TM gives hexagonal lutetium scandium oxide LuScO3 [P63/mmc, #194] a hole mass (harmonic mean over directions) of 0.902 m_e.

rVV10 predicts that hexagonal Li6AsSb [P-6m2, #187] has a hole mass (harmonic mean over directions) of 0.419 m_e.

LDA predicts that tetragonal ZrRb2BrCl5 [I4mm, #107] has a hole mass (harmonic mean over directions) of 0.967 m_e.

PBEsol predicts that rhombohedral Na3K3As2PH3 [R3, #146] has a hole mass (harmonic mean over directions) of 0.915 m_e, a shear modulus (Hill average) of 8.85 GPa, a Young's modulus (Hill average) of 22.76 GPa, a highest zone-centre vibration of the computed cell of 2126 cm⁻¹, an energy of mixing from KNaPH and KNaAsH in the P3m1 structure of 0.680 meV/atom and a Poisson's ratio (Hill average) of 0.285.

rVV10 gives a free-standing 2D crystal of trigonal GaInSSe [P3m1, #156] (2-layer slab) a hole mass (harmonic mean over directions) of 1.882 m_e.

PBEsol gives triclinic Pb3TeSeBr2 [P-1, #2] (remark: doubtful) a hole mass (harmonic mean over directions) of 0.467 m_e.

rev-vdW-DF2 gives orthorhombic thallium mercury selenide Tl2HgSe2 [Pbam, #55] a hole mass (harmonic mean over directions) of 1.724 m_e.

r²SCAN predicts that monoclinic HgCd2SeTe2 [Cm, #8] has a hole mass (harmonic mean over directions) of 0.126 m_e.